Computed values

Q: What does r²SCAN+rVV10 give for La6Ge3SeS2 in C2/m, #12?
A: The La 5d orbital occupancy per atom is 2.0, the La 4f orbital occupancy per atom is 0.1, the barycentre of the filled part of the La 4f band referenced to the Fermi energy is -1.42 eV, the Ge 4s orbital occupancy per atom is 1.4, the barycentre of the filled part of the Ge 4s band referenced to the Fermi energy is -7.12 eV and the Ge 4p orbital occupancy per atom is 3.1.

Task: estimate the r²SCAN result for Sc3Ir2In3 in P-62m, #189.
Answer: In 5p orbital occupancy per atom 2.3 and barycentre of the filled part of the In 5p band referenced to the Fermi energy -2.88 eV

Task: estimate the r²SCAN result for Ni5CuZn6 in Cmmm, #65.
Answer: Ni 3d orbital occupancy per atom 9.1, barycentre of the filled part of the Ni 3d band referenced to the Fermi energy -1.81 eV, Cu 3d orbital occupancy per atom 9.8, barycentre of the filled part of the Cu 3d band referenced to the Fermi energy -3.52 eV, Zn 3d orbital occupancy per atom 10 and barycentre of the filled part of the Zn 3d band referenced to the Fermi energy -7.50 eV

Task: estimate the r²SCAN result for Hf3AlCN in P-3m1, #164.
Answer: N 2p orbital occupancy per atom 4.1 and barycentre of the filled part of the N 2p band referenced to the Fermi energy -5.64 eV

Q: What does r²SCAN give for Y3CuAl3 in C2/m, #12?
A: The Y 4d orbital occupancy per atom is 2.0, the barycentre of the filled part of the Y 4d band referenced to the Fermi energy is -1.51 eV, the Cu 3d orbital occupancy per atom is 9.7, the barycentre of the filled part of the Cu 3d band referenced to the Fermi energy is -3.21 eV, the Al 3p orbital occupancy per atom is 2.5 and the barycentre of the filled part of the Al 3p band referenced to the Fermi energy is -1.81 eV.

Q: What does r²SCAN+rVV10 give for C7H6BNO3 in P2_1/c, #14?
A: The C 2p orbital occupancy per atom is 2.8, the occupied C 2p band center relative to the valence band maximum is -4.34 eV, the H 1s orbital occupancy per atom is 0.6, the occupied H 1s band center relative to the valence band maximum is -5.85 eV, the B 2p orbital occupancy per atom is 1.3 and the occupied B 2p band center relative to the valence band maximum is -4.96 eV.

Q: What does r²SCAN give for Lu5Sn3 in P63/mcm?
A: The Lu 5d orbital occupancy per atom is 2.1, the barycentre of the filled part of the Lu 5d band referenced to the Fermi energy is -2.09 eV, the Lu 4f orbital occupancy per atom is 14, the barycentre of the filled part of the Lu 4f band referenced to the Fermi energy is -5.32 eV, the Sn 5s orbital occupancy per atom is 1.3 and the barycentre of the filled part of the Sn 5s band referenced to the Fermi energy is -7.83 eV.

Q: What does r²SCAN+U+rVV10 give for Ni2MnCl6 in C2/m, #12?
A: The Ni 3d orbital occupancy per atom is 8.3, the occupied Ni 3d band center relative to the valence band maximum is -3.60 eV, the Mn 3d orbital occupancy per atom is 5.2, the occupied Mn 3d band center relative to the valence band maximum is -2.75 eV, the Cl 3p orbital occupancy per atom is 5.6 and the occupied Cl 3p band center relative to the valence band maximum is -2.73 eV.

Task: estimate the r²SCAN result for BaMg2In in P4/nmm, #129.
Answer: Ba 5p orbital occupancy per atom 6.0, barycentre of the filled part of the Ba 5p band referenced to the Fermi energy -13.94 eV, In 5s orbital occupancy per atom 1.7, barycentre of the filled part of the In 5s band referenced to the Fermi energy -5.34 eV, In 5p orbital occupancy per atom 3.6 and barycentre of the filled part of the In 5p band referenced to the Fermi energy -1.35 eV

Task: estimate the r²SCAN+rVV10 result for Rb2SrUS4 in P2/m.
Answer: Rb 4p orbital occupancy per atom 6.0, occupied Rb 4p band center relative to the valence band maximum -11.52 eV, U 6d orbital occupancy per atom 2.3, U 5f orbital occupancy per atom 2.9, occupied U 5f band center relative to the valence band maximum -0.99 eV and S 3p orbital occupancy per atom 4.9

Task: estimate the r²SCAN result for Th3Ni5 in P-62m, #189.
Answer: Th 6d orbital occupancy per atom 3.1, barycentre of the filled part of the Th 6d band referenced to the Fermi energy -2.73 eV, Th 5f orbital occupancy per atom 0.6, barycentre of the filled part of the Th 5f band referenced to the Fermi energy -1.91 eV, Ni 3d orbital occupancy per atom 8.8 and barycentre of the filled part of the Ni 3d band referenced to the Fermi energy -2.18 eV

Task: estimate the r²SCAN+rVV10 result for Y3SbSe6 in Cmc2_1, #36.
Answer: Y 4d orbital occupancy per atom 1.8, Sb 5s orbital occupancy per atom 1.9, occupied Sb 5s band center relative to the valence band maximum -8.49 eV, Sb 5p orbital occupancy per atom 2.4, Se 4p orbital occupancy per atom 4.7 and occupied Se 4p band center relative to the valence band maximum -2.47 eV

Q: What does r²SCAN give for Hf2Rh5Pt in Pbam, #55?
A: The Hf 5d orbital occupancy per atom is 2.9, the barycentre of the filled part of the Hf 5d band referenced to the Fermi energy is -3.01 eV, the Rh 4d orbital occupancy per atom is 8.2, the barycentre of the filled part of the Rh 4d band referenced to the Fermi energy is -2.63 eV, the Pt 5d orbital occupancy per atom is 8.8 and the barycentre of the filled part of the Pt 5d band referenced to the Fermi energy is -3.80 eV.

Q: What does r²SCAN+rVV10 give for CsNaSiS3 in P-1?
A: The Cs 5p orbital occupancy per atom is 6.0, the occupied Cs 5p band center relative to the valence band maximum is -7.49 eV, the Si 3p orbital occupancy per atom is 2.2, the S 3p orbital occupancy per atom is 4.9 and the occupied S 3p band center relative to the valence band maximum is -1.80 eV.

Task: estimate the r²SCAN+U result for K2MgPuCl6 in P2_1/c, #14.
Answer: K 3p orbital occupancy per atom 5.9, occupied K 3p band center relative to the valence band maximum -15.88 eV, Pu 6d orbital occupancy per atom 0.9, occupied Pu 6d band center relative to the valence band maximum -6.10 eV, Pu 5f orbital occupancy per atom 6.0 and occupied Pu 5f band center relative to the valence band maximum -0.37 eV

Task: estimate the r²SCAN+rVV10 result for C24H24MnN6O4 in P-1.
Answer: N 2p orbital occupancy per atom 2.9, occupied N 2p band center relative to the valence band maximum -5.51 eV, H 1s orbital occupancy per atom 0.6, occupied H 1s band center relative to the valence band maximum -6.66 eV, Mn 3d orbital occupancy per atom 5.2 and occupied Mn 3d band center relative to the valence band maximum -1.64 eV